{"formula": "AuTa", "sg": "#123", "xc": "r2SCAN", "bulk modulus [GPa]": 213}
{"formula": "TiMgN2", "sg": "#166", "xc": "SCAN", "formation energy [eV/atom]": -1.60}